{"compound": "4H-CSi", "system": "Ar interstitial", "method": "DFT (r2SCAN)", "net atomic charge of Ar from Bader analysis, defect charge state +2 [e]": -0.08, "net atomic charge of Ar from Bader analysis, defect charge state +1 [e]": -0.18, "net atomic charge of Ar from Bader analysis, defect charge state 0 [e]": -0.23}
{"compound": "corundum (Al2O3)", "system": "Ar interstitial", "method": "DFT (r2SCAN)", "remark": "the guest may have taken a host atom's site; may be far off, from a poor partition", "net atomic charge of Ar from Bader analysis, defect charge state +2 [e]": -0.11}
{"compound": "anatase O2Ti", "space_group": "No. 141", "system": "Ar interstitial", "method": "DFT (r2SCAN)", "net atomic charge of Ar from Bader analysis, defect charge state 0 [e]": -0.05}